Computed values

## Co3Pd (Pmmm), (110) surface, 8.3 Å film
MACE-MPA-0 (machine-learned potential) results
surface energy: 1.73 J/m2

## potassium triselenide (K2Se3) (No. 36), (110) slab, thickness t = 17.9 Å
LDA results
surface energy: 0.30 J/m2

## hafnium zirconium nitride (HfZr2N3) (No. 164), (10-10) slab, thickness t = 5.5 Å
PET-OMat-S (machine-learned potential) results
surface energy: 2.35 J/m2

## ordered Co2Hf0.5Zr0.5Si2(010) surface (No. 12), thickness t = 7.4 Å
r²SCAN+rVV10 results
remark: doubtful: it includes the strain energy of another functional's geometry
surface energy: 3.09 J/m2

## δ′-NbN (P63/mmc), (10-10) surface, 7.7 Å film
GGA-PBE results
remark: doubtful: it includes the strain energy of another functional's geometry
surface energy: 2.09 J/m2

## Cs2TeI6 (Fm-3m), (111) surface, 13.4 Å film
GGA-PBE results
surface energy: 0.04 J/m2

## chalcopyrite silver gallium telluride(110) surface, thickness t = 4.4 Å
GGA-PBE results
remark: doubtful: it includes the strain energy of another functional's geometry
surface energy: 0.18 J/m2

## ordered Ta0.5Nb0.5P(010) surface (No. 25), thickness t = 14.9 Å
GGA-PBEsol results
surface energy: 3.00 J/m2

## Sc2O3 (R-3c), (0001) surface, 4.8 Å film
r²SCAN results
surface energy: 1.67 J/m2

## Ni-Cu compound NiCu5 (No. 12), (100) slab, thickness t = 18.4 Å
r²SCAN results
surface energy: 1.63 J/m2

## lutetium tantalate (LuTaO4) (No. 7), (010) slab, thickness t = 15.3 Å
SevenNet-0 (machine-learned potential) results
surface energy: 0.96 J/m2

## ZrTi2N3 (Immm), (010) surface, 4.4 Å film
PET-OMat-S (machine-learned potential) results
surface energy: 1.16 J/m2

## Ruddlesden-Popper Sr2MnO4(001) surface, thickness t = 18.8 Å
AM05 results
remark: not the ground state; doubtful: it includes the strain energy of another functional's geometry
surface energy: 0.61 J/m2

## Si3C (Pmn21), (100) surface, 10.0 Å film
r²SCAN results
remark: doubtful: it includes the strain energy of another functional's geometry
surface energy: 1.27 J/m2

## palladium boride (Pd3B) (No. 62), (001) slab, thickness t = 4.8 Å
GGA-PBE results
remark: doubtful: it includes the strain energy of another functional's geometry
surface energy: 1.41 J/m2

## Ru-Cu-Al compound RuCuAl4 (No. 166), (11-20) slab, thickness t = 4.1 Å
r²SCAN results
surface energy: 1.49 J/m2